First-principles data

silver gold fluoride (AgAuF7) in Pnma
functional: r2SCAN meta-GGA
enthalpy of formation: -1.15 eV atom⁻¹

K3NdBi2Se6 in C2/m
functional: r2SCAN+rVV10
enthalpy of formation: -1.30 eV atom⁻¹

Mg3Cr4(PO4)6 in P-1
functional: r2SCAN+U
enthalpy of formation: -2.65 eV atom⁻¹

intermetallic VPt14Zn in P4/mmm
functional: r2SCAN meta-GGA
enthalpy of formation: -0.24 eV atom⁻¹

intermetallic MnPd3Cu2 in P-3m1
functional: r2SCAN meta-GGA
enthalpy of formation: -0.29 eV atom⁻¹

manganese thorium nitride (MnTh2N4) in I4/mmm
functional: r2SCAN meta-GGA
enthalpy of formation: -1.50 eV atom⁻¹

lanthanum gallium silicide (La2GaSi2) in C2/m
functional: r2SCAN meta-GGA
enthalpy of formation: -0.77 eV atom⁻¹

Fr2Mg3F8 in C2/m
functional: r2SCAN meta-GGA
enthalpy of formation: -3.50 eV atom⁻¹

8H hexagonal BaMnO3
functional: r2SCAN+U
enthalpy of formation: -2.54 eV atom⁻¹

Ni7(TeO3)6Cl2 in R-3
functional: r2SCAN+U
enthalpy of formation: -1.21 eV atom⁻¹

sodium lithium lead fluoride (NaLi2PbF8) in P2/m
functional: r2SCAN meta-GGA
enthalpy of formation: -2.42 eV atom⁻¹

potassium magnesium cobalt chloride (KMgCoCl6) in P312
functional: r2SCAN+U+rVV10
enthalpy of formation: -1.52 eV atom⁻¹

intermetallic MgHfZrCu in P4mm
functional: r2SCAN meta-GGA
enthalpy of formation: -0.10 eV atom⁻¹

Na3Cu(NO3)(P2O7)·3H2O in P2_1/m
functional: r2SCAN meta-GGA
enthalpy of formation: -1.56 eV atom⁻¹

Ag5As in Cm
functional: r2SCAN meta-GGA
enthalpy of formation: 0.07 eV atom⁻¹

intermetallic Ta6Zn7 in R-3m
functional: r2SCAN meta-GGA
enthalpy of formation: -0.15 eV atom⁻¹